Simulation summary

When NaLi17O9 in Imm2 is calculated with r2SCAN, the magnetization M is 0.00 μB per atom.
When intermetallic MgPt in No. 194 is calculated with r2SCAN, the magnetization M is 0.00 μB per atom.
We ran r2SCAN+U on La6Zn4O13 in Ima2 and found that its magnetization M is 0.00 μB per atom.
We ran r2SCAN on intermetallic EuTl3 in No. 194 and found that its magnetization M is 0.00 μB per atom.